At the GGA-PBEsol level, Hg6Zn5CdSe4Te8 [Fmm2] shows a formation energy referenced to the Pmm2 phases of Hg<sub>3</sub>Zn<sub>3</sub>Se<sub>2</sub>Te<sub>4</sub> and Hg<sub>3</sub>Cd<sub>3</sub>Se<sub>2</sub>Te<sub>4</sub> of 2.277 meV/atom.